r²SCAN+D3(BJ) run on PoSe2 [C2/m] finished: mean distance from the Po site to its 2 nearest neighbours = 2.907 Å